Simulation summary

triclinic PuSe2I2 [P-1, No. 2] by r2SCAN+rVV10 → shortest Se–Se bond length 2.31 Å, Pu–Se nearest-neighbor distance 2.91 Å, Pu–I nearest-neighbor distance 3.10 Å
rhombohedral Ti3VS8 [R-3m, No. 166] by r2SCAN+rVV10 → V–S nearest-neighbor distance 2.38 Å, Ti–S nearest-neighbor distance 2.41 Å
orthorhombic HfZn2Ge2 [Cmcm, No. 63] by DFT (r2SCAN) → Zn–Ge nearest-neighbor distance 2.63 Å, shortest Ge–Ge bond length 2.68 Å, Hf–Ge nearest-neighbor distance 2.78 Å
tetragonal Mn4Ge7 [P-4c2, No. 116] by DFT (r2SCAN) → Mn–Ge nearest-neighbor distance 2.44 Å
monoclinic Cu3Ag [P21/m, No. 11] by DFT (r2SCAN) → shortest Cu–Cu bond length 2.46 Å, Cu–Ag nearest-neighbor distance 2.68 Å
tetragonal Li2TlAsS4 [I-42m, No. 121] by DFT (r2SCAN) → As–S nearest-neighbor distance 2.18 Å, Li–S nearest-neighbor distance 2.55 Å, Tl–S nearest-neighbor distance 3.15 Å
triclinic RbCrCl3 [P-1, No. 2] by r2SCAN+U+rVV10 → Cr–Cl nearest-neighbor distance 2.39 Å, Rb–Cl nearest-neighbor distance 3.34 Å
hexagonal Sc3RhIn2Al3 [P-62m, No. 189] by DFT (r2SCAN) → Rh–Al nearest-neighbor distance 2.63 Å, In–Al nearest-neighbor distance 2.75 Å, Sc–Rh nearest-neighbor distance 2.76 Å
V2W3Mo3 [Immm] by DFT (r2SCAN) → V–Mo nearest-neighbor distance 2.62 Å, V–W nearest-neighbor distance 2.65 Å, W–Mo nearest-neighbor distance 2.72 Å
monoclinic US2I2 [C2/m, No. 12] by r2SCAN+rVV10 → shortest S–S bond length 2.06 Å, U–S nearest-neighbor distance 2.76 Å, U–I nearest-neighbor distance 3.09 Å
monoclinic SrFe2O4 [P21/m, No. 11] by r2SCAN+U → Fe–O nearest-neighbor distance 1.99 Å, Sr–O nearest-neighbor distance 2.51 Å
cubic LaMgCuGa [F-43m, No. 216] by DFT (r2SCAN) → La–Cu nearest-neighbor distance 3.03 Å, La–Ga nearest-neighbor distance 3.03 Å, Mg–Cu nearest-neighbor distance 3.03 Å